orthorhombic Ag2Au6Sb (Cmmm) by r²SCAN => plasma frequency 6.05 eV, rms Fermi velocity 9.49 ×10⁵ m/s, resistivity times mean free path 13.5 ×10⁻¹⁶ Ω m², lowest plasma frequency 5.12 eV, highest plasma frequency 7.30 eV, resistivity times mean free path along best axis 8.93 ×10⁻¹⁶ Ω m²
monoclinic Au2BrClRb4 (P2/m) by HSE => calculated band gap 3.3 eV